[DFT (r2SCAN)] K2LiInAs2(010) (Cmce, no. 64): VBM depth below vacuum = 2.0 eV
[r2SCAN+rVV10] stannite Cu2CdSiTe4(001) (I-42m, no. 121): VBM depth below vacuum = 4.8 eV